- Sr3Mn2O5(OH)2 [C2]: r²SCAN+rVV10 crystal density 4.96 g/cm³, energy above the lowest-energy combination of other phases 28 meV per atom, cohesive energy 5.09 eV/atom